Simulation summary

YCo<sub>2</sub>Si<sub>2</sub> (I4/mmm, #139) was studied in r2SCAN+rVV10, for the best-conducting or the mean polarisation (remark: above a zero of ε1 at 1.94 eV that is too damped to count), where its energy of the lowest plasmon for the best-conducting or the mean polarisation equals 17.45 eV.
WC-type molybdenum mononitride (P-6m2, #187) was studied in r2SCAN, for the best-conducting or the mean polarisation (remark: above a zero of ε1 at 2.60 eV that is too damped to count), where its energy of the lowest plasmon for the best-conducting or the mean polarisation equals 13.40 eV.